Computed values

DFT (r2SCAN) gives a Ga atom (bonded to 4 O; 3.77 Å from the defect) at interstitial H (charge -1; as H on metal; nearest metals Ga at 1.6 Å, Ga at 2.5 Å, In at 2.7 Å, Ga at 3.2 Å and Ga at 3.8 Å) in amorphous InGaZnO$_{4}$ with a low mass density of 5.24 g cm⁻³ (remark: such values missed their lab check; a learned potential made the glass; usually not the lowest form at this charge) a quadrupole interaction constant C_Q of the ⁷¹Ga nucleus of 14.1 MHz and a η (EFG) of 0.79.